Calculated properties

Calculations on orthorhombic Cs2Li3GaO4 (space group Ibam) with DFT (r2SCAN) yield an ω_LO,max of 647 cm^-1.